DFT results

Crystal	Symmetry	Case	Theory	Remark	Result
Cu4Hf3Si4	C2/m, monoclinic	-	r²SCAN	-	lattice constant a 7.435 Å; lattice constant b 12.94 Å; lattice constant c 3.895 Å
LiS2Y	I4_1/amd, tetragonal	-	r²SCAN	-	lattice constant a 5.430 Å; lattice constant c 11.19 Å
CuGa2Hf6	P-62m, hexagonal	-	r²SCAN	-	lattice constant a 7.726 Å; lattice constant c 3.374 Å
CIn2NV4	P-3m1, trigonal	point defect B_N, 1 out of 4	r²SCAN	-	lattice constant a 3.009 Å; lattice constant c 13.47 Å; mean distance from the doped site to its 6 nearest neighbours 2.067 Å; change in volume per atom 0.601 %
Nb2S4Se2W	Cm, monoclinic	-	r²SCAN+D3(BJ)	-	lattice constant a 5.749 Å; lattice constant b 9.981 Å; lattice constant c 6.479 Å; density 6.134 g/cm³; mean distance to the nearest neighbour 2.452 Å; β of the conventional cell 107.3 °
CsLiMnTe2	I-4m2	Cu substituting for Mn, 1 in 5	r²SCAN	not the ground state	lattice constant a 4.558 Å; lattice constant c 15.54 Å; mean distance from the doped site to its 4 nearest neighbours 2.709 Å; change in volume per atom -2.458 %
chalcopyrite AgAlSe2	I-42d, tetragonal	substitutional vanadium on the silver site, V doping level: 10%	r²SCAN	-	lattice constant a 6.016 Å; lattice constant c 10.85 Å; mean distance from the doped site to its 4 nearest neighbours 2.597 Å; change in volume per atom -0.280 %
Cu2Ni5Ru	Immm, orthorhombic	-	r²SCAN	-	lattice constant a 5.032 Å; lattice constant b 5.100 Å; lattice constant c 7.049 Å; density 9.576 g/cm³; mean distance to the nearest neighbour 2.513 Å; mean distance from Ni to its 12 nearest neighbours 2.520 Å
MnZnFe4O8	F-43m	Ni substituting for Fe, 1 in 8	r²SCAN	-	lattice constant a 8.466 Å; mean distance from the doped site to its 6 nearest neighbours 2.063 Å; change in volume per atom -1.425 %
Ag14GaGe	Amm2, orthorhombic	-	r²SCAN	-	lattice constant a 9.393 Å; lattice constant b 5.890 Å; lattice constant c 9.984 Å
tetragonal zircon BiO4V	I4_1/amd, tetragonal	point defect As_V, 1 out of 6	r²SCAN	-	lattice constant a 7.300 Å; lattice constant c 6.442 Å; mean distance from the doped site to its 4 nearest neighbours 1.696 Å; change in volume per atom -0.084 %
Ba2PdSe	R-3m, rhombohedral	-	HSE06	-	lattice constant a 4.643 Å; lattice constant c 23.07 Å; density 5.322 g/cm³; mean distance to the nearest neighbour 3.298 Å; shortest distance between two atoms 3.297 Å
TaNb9C5	P3m1	Si substituting for C (site 5 of 5), 20% Si	r²SCAN	-	lattice constant a 3.151 Å; lattice constant c 25.63 Å; mean distance from the doped site to its 6 nearest neighbours 2.546 Å; change in volume per atom 4.285 %
NiRuSn2Ta2	I-42d, tetragonal	-	r²SCAN	-	lattice constant a 6.082 Å; lattice constant c 12.12 Å; density 11.24 g/cm³; mean distance to the nearest neighbour 2.604 Å; shortest distance between two atoms 2.587 Å
MgO3Zn2	I-4m2, tetragonal	-	r²SCAN	-	lattice constant a 3.236 Å; lattice constant c 13.56 Å
SiSn	Pmm2, orthorhombic	-	r²SCAN	-	lattice constant a 4.210 Å; lattice constant b 4.250 Å; lattice constant c 18.12 Å